Simulation summary

1. low-density a-InGaZnO4 model with ρ = 5.24 g·cm⁻³, Zn atom (neighbours O at 1.84, 1.86 and 1.87 Å; nearest metal Ga at 3.04 Å; 2.29 Å from the defect) at an O vacancy (charge +2; the missing O was bonded to 1 In and 3 Zn; nearest metals In at 2.2 Å, Zn at 2.3 Å, Zn at 2.4 Å, Zn at 2.5 Å and Ga at 3.6 Å): LAK ΔSCF on r2SCAN geometries (remark: not checked against measurements; a learned potential made the glass; includes a lasting rearrangement of the glass; without the cell's charged background, about 0.2 eV higher per unit of positive charge) core-electron binding energy shift ΔCEBE of Zn 2p from the Zn mean in the defect-free film 0.27 eV